Simulation summary

Ca2ScMoO6 [C2/m] by DFT-LDA (remark: doubtful) -> maximum site-projected spin moment 0.000 μ_B
Ta3Ni [Pm-3n], lattice parameters set to Ta3Ru values by OFR2 -> maximum site-projected spin moment 0.000 μ_B
K2MnCl4Br2 [I4/mmm], under uniaxial strain of +2.4% in the [001] direction by DFT (PBEsol) -> maximum site-projected spin moment 2.878 μ_B, magnetocrystalline anisotropy K per atom (K > 0 for an easy axis) -0.035 meV/atom, MCA energy density (+ easy axis, − easy plane) -0.210 MJ/m³, μ_orb of the most magnetic element -0.003 μ_B, elastic strain energy 0.592 meV/atom, σ (uniaxial, tension positive) 0.366 GPa
MgMn3Hg2Te6 [C2], lattice parameters set to MgCd3Hg2Te6 values by HSE06 hybrid DFT -> maximum site-projected spin moment 4.548 μ_B
C12H14MnN4O14 [P-1], under 1.5 GPa by LDA+U -> maximum site-projected spin moment 3.894 μ_B
Mg5Mn2Se3Te4 [R3m] by DFT (PBEsol) -> maximum site-projected spin moment 4.253 μ_B
MnO [P63mc], lattice parameters set to CdO values by r2SCAN meta-GGA -> maximum site-projected spin moment 4.557 μ_B [observed: unstrained MnO (Fm-3m): ordered moment = 4.58 μB (for Mn)]
KMnBiCl6 [P312], ferromagnetic configuration by r2SCAN meta-GGA -> maximum site-projected spin moment 4.533 μ_B
Ba3Cr2O8 [R-3m], ε_biax = +2.25% in the (10-10) plane, all other strains zero by r2SCAN meta-GGA (remark: doubtful: the cells may differ in a second way, such as a distortion that only some of them made, so their differences needn't come from the stated change) -> maximum site-projected spin moment 0.755 μ_B, elastic strain energy 2.680 meV/atom
CuFeBr2I2 [P1], under biaxial strain of -2% in the (010) plane by SCAN0 -> maximum site-projected spin moment 3.974 μ_B
Ca2CuWO6 [C2/m] by r2SCAN meta-GGA -> maximum site-projected spin moment 0.673 μ_B
ZrCrSb [Pnma], +1.6% strain along the [010] axis, no transverse cell relaxation by DFT (PBEsol) -> maximum site-projected spin moment 2.568 μ_B, elastic strain energy 2.705 meV/atom, σ (uniaxial, tension positive) 2.872 GPa